First-principles data

| compound | space group | method | result |
|---|---|---|---|
| Ti8CrGa2 | Immm | DFT-r2SCAN | occupation n_4p per Ga atom 2.8; band center ε_4p − E<sub>F</sub> of occupied Ga states -2.43 eV |
| Ca<sub>6</sub>PdPt<sub>5</sub> | Cmmm, no. 65 | DFT-r2SCAN | occupation n_4d per Pd atom 9.7; band center ε_4d − E<sub>F</sub> of occupied Pd states -2.42 eV; occupation n_5d per Pt atom 9.5; band center ε_5d − E<sub>F</sub> of occupied Pt states -2.48 eV |
| C<sub>12</sub>H<sub>14</sub>N<sub>2</sub>O<sub>4</sub>SZn | P-1, no. 2 | r2SCAN+rVV10 | occupation n_2p per C atom 2.7; barycentre of the filled part of the C 2p band referenced to the valence band edge E<sub>v</sub> -5.21 eV; occupation n_2p per O atom 5.0; barycentre of the filled part of the O 2p band referenced to the valence band edge E<sub>v</sub> -3.50 eV; occupation n_3p per S atom 2.1; barycentre of the filled part of the S 3p band referenced to the valence band edge E<sub>v</sub> -5.04 eV |
| IrPdAl<sub>2</sub> | Fm-3m, no. 225 | DFT-r2SCAN | occupation n_5d per Ir atom 8.3; band center ε_5d − E<sub>F</sub> of occupied Ir states -3.49 eV; occupation n_4d per Pd atom 9.3; band center ε_4d − E<sub>F</sub> of occupied Pd states -4.40 eV; occupation n_3p per Al atom 2.1; band center ε_3p − E<sub>F</sub> of occupied Al states -5.03 eV |
| RhPt<sub>3</sub>Al<sub>2</sub> | Pmc2<sub>1</sub>, no. 26 | DFT-r2SCAN | occupation n_4d per Rh atom 8.4; band center ε_4d − E<sub>F</sub> of occupied Rh states -2.43 eV; occupation n_5d per Pt atom 9.0; band center ε_5d − E<sub>F</sub> of occupied Pt states -3.73 eV; occupation n_3p per Al atom 2.1; band center ε_3p − E<sub>F</sub> of occupied Al states -4.63 eV |
| BaSr5Pt3 | P2/m | DFT-r2SCAN | occupation n_5p per Ba atom 6.0; band center ε_5p − E<sub>F</sub> of occupied Ba states -13.90 eV; occupation n_5d per Pt atom 9.6; band center ε_5d − E<sub>F</sub> of occupied Pt states -2.73 eV |
| CsRb<sub>2</sub>PuI<sub>8</sub> | P2/m, no. 10 | r2SCAN+U | occupation n_5p per Cs atom 6.0; band center ε_5p − E<sub>F</sub> of occupied Cs states -7.93 eV; occupation n_4p per Rb atom 6.0; band center ε_4p − E<sub>F</sub> of occupied Rb states -10.41 eV; occupation n_6d per Pu atom 2.3; occupation n_5f per Pu atom 5.1 |
| CaNi<sub>2</sub>Zn<sub>9</sub> | P6/mmm, no. 191 | DFT-r2SCAN | occupation n_3d per Ni atom 9.1; band center ε_3d − E<sub>F</sub> of occupied Ni states -1.71 eV; occupation n_3d per Zn atom 10; band center ε_3d − E<sub>F</sub> of occupied Zn states -7.36 eV |
| Zr₂Co₅ZnB₂ | P4/mbm, tetragonal | DFT-r2SCAN | occupation n_4d per Zr atom 3.2; band center ε_4d − E<sub>F</sub> of occupied Zr states -3.15 eV; occupation n_3d per Co atom 7.9; band center ε_3d − E<sub>F</sub> of occupied Co states -2.35 eV; occupation n_3d per Zn atom 9.9; band center ε_3d − E<sub>F</sub> of occupied Zn states -7.16 eV |
| K2UAs2Se6 | P-1 | r2SCAN+rVV10 | occupation n_3p per K atom 6.0; barycentre of the filled part of the K 3p band referenced to the valence band edge E<sub>v</sub> -13.95 eV; occupation n_6d per U atom 2.3; occupation n_5f per U atom 2.9; barycentre of the filled part of the U 5f band referenced to the valence band edge E<sub>v</sub> -0.51 eV; occupation n_4s per As atom 1.9 |
| SrCaGaSn | Amm2 | DFT-r2SCAN | occupation n_4s per Ga atom 1.5; band center ε_4s − E<sub>F</sub> of occupied Ga states -5.77 eV; occupation n_4p per Ga atom 2.8; band center ε_4p − E<sub>F</sub> of occupied Ga states -1.54 eV; occupation n_5s per Sn atom 1.5; band center ε_5s − E<sub>F</sub> of occupied Sn states -7.07 eV |
| YNi<sub>3</sub>Ga<sub>2</sub> | P-62m, no. 189 | DFT-r2SCAN | occupation n_4d per Y atom 2.1; band center ε_4d − E<sub>F</sub> of occupied Y states -2.94 eV; occupation n_3d per Ni atom 8.9; band center ε_3d − E<sub>F</sub> of occupied Ni states -2.00 eV; occupation n_4s per Ga atom 1.2; band center ε_4s − E<sub>F</sub> of occupied Ga states -7.16 eV |
| ordered Hf<sub>0.5</sub>Zr<sub>4.5</sub>Zn | P4/mmm, no. 123 | DFT-r2SCAN | occupation n_5d per Hf atom 3.0; band center ε_5d − E<sub>F</sub> of occupied Hf states -1.48 eV; occupation n_4d per Zr atom 3.2; band center ε_4d − E<sub>F</sub> of occupied Zr states -1.38 eV; occupation n_3d per Zn atom 9.9; band center ε_3d − E<sub>F</sub> of occupied Zn states -6.81 eV |
| ThMo<sub>2</sub>Si<sub>2</sub>C | P4/mmm, no. 123 | DFT-r2SCAN | occupation n_6d per Th atom 2.6; occupation n_5f per Th atom 0.7; band center ε_5f − E<sub>F</sub> of occupied Th states -1.85 eV; occupation n_4d per Mo atom 5.3; band center ε_4d − E<sub>F</sub> of occupied Mo states -3.13 eV; occupation n_3p per Si atom 2.7 |
| Y2NiIr3P4 | P-4m2 | DFT-r2SCAN | occupation n_4d per Y atom 2.2; band center ε_4d − E<sub>F</sub> of occupied Y states -3.15 eV; occupation n_3d per Ni atom 8.9; band center ε_3d − E<sub>F</sub> of occupied Ni states -2.13 eV; occupation n_5d per Ir atom 7.9; band center ε_5d − E<sub>F</sub> of occupied Ir states -3.91 eV |
| MgMnCm<sub>2</sub>O<sub>6</sub> | P2<sub>1</sub>/c, no. 14 | r2SCAN+U | occupation n_2p per O atom 5.0; barycentre of the filled part of the O 2p band referenced to the valence band edge E<sub>v</sub> -2.73 eV |
| ordered Ta<sub>2</sub>W<sub>0.5</sub>Mo<sub>0.5</sub> | P4/mmm, no. 123 | DFT-r2SCAN | occupation n_5d per Ta atom 4.0; band center ε_5d − E<sub>F</sub> of occupied Ta states -1.93 eV; occupation n_5d per W atom 5.0; band center ε_5d − E<sub>F</sub> of occupied W states -2.04 eV; occupation n_4d per Mo atom 5.4; band center ε_4d − E<sub>F</sub> of occupied Mo states -1.94 eV |
| TiRuRhGa | F-43m, no. 216 | DFT-r2SCAN | occupation n_4s per Ga atom 1.1; band center ε_4s − E<sub>F</sub> of occupied Ga states -7.84 eV; occupation n_4p per Ga atom 2.3; band center ε_4p − E<sub>F</sub> of occupied Ga states -4.15 eV |
| Bi<sub>2</sub>MnTiO<sub>6</sub> | R3, no. 146 | r2SCAN+U | occupation n_3d per Ti atom 1.9; barycentre of the filled part of the Ti 3d band referenced to the valence band edge E<sub>v</sub> -4.07 eV; occupation n_2p per O atom 5.0; barycentre of the filled part of the O 2p band referenced to the valence band edge E<sub>v</sub> -3.52 eV |
| CeH₂CP₂O₆ | C2/m | r2SCAN+U | occupation n_2p per C atom 3.6; barycentre of the filled part of the C 2p band referenced to the valence band edge E<sub>v</sub> -3.82 eV; occupation n_3p per P atom 1.2; barycentre of the filled part of the P 3p band referenced to the valence band edge E<sub>v</sub> -4.74 eV; occupation n_2p per O atom 4.9; barycentre of the filled part of the O 2p band referenced to the valence band edge E<sub>v</sub> -2.39 eV |
| TlLaOSe | C2/m | r2SCAN+rVV10 | occupation n_4f per La atom 0.2; barycentre of the filled part of the La 4f band referenced to the valence band edge E<sub>v</sub> -2.32 eV; occupation n_2p per O atom 4.6; barycentre of the filled part of the O 2p band referenced to the valence band edge E<sub>v</sub> -2.99 eV; occupation n_4p per Se atom 4.6; barycentre of the filled part of the Se 4p band referenced to the valence band edge E<sub>v</sub> -1.41 eV |
| Ta3W2Pd | P4/mmm | DFT-r2SCAN | occupation n_5d per Ta atom 3.9; band center ε_5d − E<sub>F</sub> of occupied Ta states -2.60 eV; occupation n_5d per W atom 5.1; band center ε_5d − E<sub>F</sub> of occupied W states -2.34 eV; occupation n_4d per Pd atom 9.1; band center ε_4d − E<sub>F</sub> of occupied Pd states -4.18 eV |
| LaYZn₂Ge₂ | P6₃/mmc, hexagonal | DFT-r2SCAN | occupation n_3d per Zn atom 9.9; band center ε_3d − E<sub>F</sub> of occupied Zn states -7.68 eV; occupation n_4s per Ge atom 1.5; band center ε_4s − E<sub>F</sub> of occupied Ge states -8.97 eV; occupation n_4p per Ge atom 3.6; band center ε_4p − E<sub>F</sub> of occupied Ge states -2.64 eV |
| Y<sub>3</sub>Rh<sub>2</sub>Ge<sub>4</sub> | C2/m, no. 12 | DFT-r2SCAN | occupation n_4p per Ge atom 2.9; band center ε_4p − E<sub>F</sub> of occupied Ge states -3.18 eV |